Crystal & Space group & Method & Density of states N(E) averaged over approximately E$_{F}$ ± 0.4 eV [states/eV per atom] & Spin polarization near E$_{F}$ [%] & Maximum local spin moment [Bohr magnetons] \\
\hline
Mn$_{2}$AlSi & P4/mmm & PBEsol & 0.914 & -56.77 & 1.243 \\